First-principles data

r²SCAN predicts that Ba4AgBi3O12 (Im-3m) has an average Bader volume per Ag atom of 14.1 Å^3, an average Bader volume per Ba atom of 23.8 Å^3, an average Bader volume per Bi atom of 12.6 Å^3 and an average Bader volume per O atom of 14.1 Å^3. r²SCAN gives Y2Ru3Ga5 (Ibam) an average Bader volume per Y atom of 15.4 Å^3, an average Bader volume per Ru atom of 21.0 Å^3 and an average Bader volume per Ga atom of 16.7 Å^3.